Calculated properties

## monoclinic hafnium oxide (P21/c), silicon incorporated on the hafnium sublattice next to tin incorporated on the hafnium sublattice, charge +1, spin 1/2, about C1 symmetry, nucleus: Sn with 6 O at 1.99 to 2.11 Å, part of the defect, 4.86 Å from the atom with the most spin
DD-PBE0 on HSE06 geometries results
atomic spin population (Voronoi partitioning): 0.000 electrons